First-principles data

Crystal  Space group  System  Functional  Remark  Result
slab of Si(111) in which every first-layer atom is bonded to one CH3  -  etch step (*Si)3Si(CH3) + H2O(g) + H2O(g) → (*Si)3Si(OH) + CH4(g) + H2O(g) (H2O replacing CH3, with a second H2O as the proton's relay), 1.15 nm² cell  r2SCAN+rVV10  -  change in the cell's outward dipole (at the transition state, from the surface before the step) 0.25 e Å; Hirshfeld charge of the reacting Si atom (at the transition state) 0.17 e; Hirshfeld charge of the reacting C atom (at the transition state) -0.22 e; change in the cell's outward dipole (after the step, with any gaseous product gone, from the surface before the step) -0.04 e Å
clean C54-TiSi2(001)  -  surface Ti atom (bonded to 6 Si, and to O and C of the adsorbate; level with the adsorbate-free surface's top heavy atom) beside reacted CoCp(CO)2 (split into C5H5Co (on Si and Ti), CO (on Ti) and CO (on Si and Ti)), coverage 0.64 per nm²  PBEsol ΔSCF on r2SCAN+rVV10 geometries  its lab check passed, but had no case like this; the thin slab distorts; the surface is metastable, as it has a lower form; its calibration, in a metal, may not carry over; other products may be lower  core-level Ti 2p3/2 binding energy (from the Fermi level, calibrated to one measured line) 453.97 eV
wurtzite-structure Al0.67Sc0.33N with 4.17% of its cation sites occupied by In  -  stress-free, one quasi-random Al30Sc16In2N48 cell  r2SCAN  -  static permittivity perpendicular to c (at fixed strain) 9.60; static permittivity along c (at fixed strain) 12.99
vacancy-compensated antipolar Pbca-ZrO2 (6.25 cation% Al, 3.12 cation% Ce, 1.56% of O sites vacant)  -  stress-free, one quasi-random Zr29Al2CeO63 cell  r2SCAN+rVV10  -  effective coordination number of Al 5.4; mean bond length of Al 1.945 Å; effective coordination number of Zr 6.7; mean bond length of Zr 2.143 Å; effective coordination number of Ce 6.6; mean bond length of Ce 2.281 Å
(Mg, Ta)-codoped w-AlN with Mg on 25% and Ta on 12.5% of cation sites  -  (0001) film at -3% biaxial strain, one quasi-random Al30Mg12Ta6N48 cell, single domain  r2SCAN  the same calculation in r2SCAN+rVV10 missed its lab check  piezoelectric constant d33,f of a clamped film (along its normal) 3.77 pm/V
a-InGaZnO (In:Ga:Zn = 4:2:3)  -  O atom (bonded to 2 In and 2 Zn; 2.30 Å from the defect) at interstitial H (charge +1; as a hydroxyl; nearest metals Zn at 2.3 Å, Zn at 2.6 Å, Zn at 2.7 Å, In at 2.8 Å and In at 2.8 Å)  HSE06 on r2SCAN geometries  such values missed their lab check; a learned potential made the glass  quadrupole coupling C_Q of ¹⁷O 3.22 MHz
a-InGaZnO (In:Ga:Zn = 2:1:1)  -  In atom (neighbours O at 2.06, 2.09, 2.11 and 2.32 Å; nearest metal Ga at 3.13 Å; 1.92 Å from the defect) with the most spin in its sphere at an O vacancy (charge +1; the missing O was bonded to 4 In; nearest metals In at 1.9 Å, In at 2.3 Å, In at 2.5 Å, In at 2.7 Å and In at 3.6 Å)  LAK on r2SCAN geometries  a learned potential made the glass; this form is never the stable one in HSE06  net s spin on the atom (in its PAW sphere) 0.083 electrons; net p spin on the atom (in its PAW sphere) 0.082 electrons; net d spin on the atom (in its PAW sphere) 0.003 electrons
h-BN  P63/mmc, no. 194  In_B, in the growth that favours it most, with chemical potentials relative to the elements of 0 eV for In and -1.77 eV for B  r2SCAN+rVV10 with HSE06 band edges  not converged with the cell's size; not checked against measurements  formation energy with Fermi level at valence band top (charge +1) 4.54 eV; formation energy with Fermi level at valence band top (charge 0) 5.40 eV; formation energy with Fermi level at valence band top (charge -1) 9.36 eV; formation energy with Fermi level at valence band top (charge -2) 13.35 eV; formation energy with Fermi level in mid gap 5.40 eV
*CF4 → *CF3 + *F over Mo(110)  -  -  harmonic transition-state theory on r2SCAN+rVV10//rev-vdW-DF2  the same calculation in rev-vdW-DF2 missed its lab check on barriers  log10 of the forward rate constant in s⁻¹ (200 °C) 1.0; log10 of the forward rate constant in s⁻¹ (300 °C) 3.1; log10 of the forward rate constant in s⁻¹ (400 °C) 4.6; log10 of the backward rate constant in s⁻¹ (300 °C, per site at unit coverages) -14.0; log10 of the reaction probability per collision from the gas (300 °C) -10.0
Zn substituting for one Si atom at a depth of 3.2 Å in Si-terminated Mo3Si(110)  -  -  RPBE on rescaled rev-vdW-DF2 geometries  the same calculation in rev-vdW-DF2 missed its lab check on pure metals  substitution energy (Zn taken from solid Zn, Si returned to solid Si) 1.16 eV
gaseous Ga(NiPr2)3  -  -  PBE0-D3(BJ)  -  dipole moment 0.12 D; HOMO energy -5.58 eV; calculated HOMO-LUMO gap 5.35 eV; zero-point energy 1535.8 kJ/mol; standard entropy at 298 K 779 J/(mol K); harmonic wavenumber of the strongest infrared band 1230 cm-1
tetragonal (P42/nmc) HfO2 with Lu on 3.12% of the cation sites and Nb on 3.12% of the cation sites  -  stress-free, one quasi-random Hf30LuNbO64 cell  HSE06  not checked against measurements  mean optical permittivity 4.48
the third transition state in the aqueous cleavage of the Si-O bond of Si(OSiH3)2(OH)-OSiH3 (a cluster model of SiO2) by water  -  3 further explicit waters, in pure water, associative path; at this point: H transfer  B3LYP-D4/C-PCM  -  Si-O distance (bond to the leaving group) 1.854 Å; magnitude of the imaginary frequency 549 cm-1
hydroxylated monoclinic HfO2(-111), with 2.3 terminal OH and 2.3 bridging OH per nm²  -  reaction O-Hf(NEtMe)3* → O-Hf(NEtMe)(NMeCHMe)* + HNEtMe (hydrogen transfer between ligands; following O-H* + Hf(NEtMe)4 → O-Hf(NEtMe)3* + HNEtMe; the grafted Hf is bonded to two O of the surface), 1.31 nm² cell  rev-vdW-DF2//r2SCAN+rVV10  not checked against measurements  reaction energy (to the separated products) 2.19 eV; reaction energy (to the separated products, at the best site found) 2.07 eV; reaction energy (to the adsorbed products, before desorption) 1.07 eV; desorption energy of the gaseous product 1.11 eV
gaseous MoO2(NMe2)2⁺  -  doublet, cation of: bis(dimethylamido)dioxomolybdenum  ωB97X-D3(BJ)  -  lowest Hirshfeld spin population on one dimethylamido ligand 0.28; highest Hirshfeld spin population on one dimethylamido ligand 0.86
NO adsorbed on Ru(0001) precovered with 1 ML H in fcc hollows  -  coverage 0.99 per nm², intact  r2SCAN+rVV10  a bond of the surface opens  shortest bond from adsorbate N to surface Ru 2.04 Å; largest change in N-O bond length on adsorption 0.057 Å
As-for-S substitution in a freestanding 1T-phase PtS2 monolayer  -  -  r2SCAN+rVV10  such values missed their lab check  transition level above valence band (+1/0) -0.09 eV; transition level below conduction band (+1/0) 2.15 eV; transition level relative to the vacuum level (+1/0) -6.77 eV; transition level above valence band (0/-1) 0.99 eV; transition level below conduction band (0/-1) 1.07 eV; transition level relative to the vacuum level (0/-1) -5.69 eV
an isolated pair of neutral Cl and Pd atoms  -  lowest electronic state found  scalar-relativistic r2SCAN  -  highest occupied orbital energy (2 Å apart) -5.87 eV
8-cation-layer CeO2(110) slab (fluorite, Fm-3m) in vacuum  -  with 6 H2O taken up on each face per 42 Å² cell  r2SCAN+rVV10  not checked against measurements  surface stress along the cell's 5.43 Å edge (positive if tensile) 0.12 N/m; surface stress perpendicular to the cell's 5.43 Å edge (positive if tensile) -0.22 N/m; magnitude of the shear surface stress along the cell's 5.43 Å edge 0.00 N/m
ZB GaAs  -  Ag_Ga, charge -2, no free-carrier scattering, 1e20 defects/cm³  PBEsol (partly with r2SCAN force constants) + T-matrix and Boltzmann transport  the same calculation in r2SCAN missed its lab check on dopants that give free carriers; the defect's scattering is probably a little low  lattice thermal conductivity at 300 K (free paths limited by boundaries to 20 nm) 4.77 W/(m K); lattice thermal conductivity at 300 K (free paths limited by boundaries to 100 nm) 8.89 W/(m K); lattice thermal conductivity at 300 K (free paths limited by boundaries to 1000 nm) 14.8 W/(m K)
the gas-phase dissociative ionization e⁻ + GaFBr → GaF + Br⁺ + 2 e⁻  -  -  ωB97M-V//ωB97X-D3(BJ)  not checked against measurements  thermochemical threshold energy at 0 K 12.91 eV
intermediate in the addition MoOF4(g) + BH3(g) → MoH(BH2O)F4(g)  -  singlet, with both the old and the new bonds  r2SCAN-D4//ωB97X-D3(BJ)  not checked against measurements  enthalpy at 298 K relative to the separated reactants -41.4 kJ/mol
SiI4 adsorbate on the clean (111) surface of copper  -  coverage 1.14 per nm², reacted: split into SiI (on Cu) and 3 × I (on Cu), 3 I-Si bonds opened  r2SCAN+rVV10  this method missed its lab check  reactive adsorption energy from the gas (negative if exothermic) -4.54 eV
amorphous InGaZnO4 (cooled at 270 K/ps)  -  Ga atom (neighbours O at 1.84, 1.86 and 1.87 Å; H at 1.59 Å; nearest metal Zn at 2.93 Å; 1.59 Å from the defect) at an O vacancy holding one H (charge -1; as H on metal; the missing O was bonded to 2 In, 1 Ga and 1 Zn; nearest metals Ga at 1.8 Å, Zn at 1.9 Å, In at 2.3 Å, In at 3.5 Å and In at 3.6 Å)  r2SCAN ΔSCF  not checked against measurements; a learned potential made the glass; metals trap two of the electrons, and in HSE06 such forms are almost never as stable as charge +1; includes a lasting rearrangement of the glass; without the cell's charged background, about 0.2 eV higher per unit of positive charge  core-level Ga 2p binding-energy shift (relative to its element's mean in the defect-free film) -0.14 eV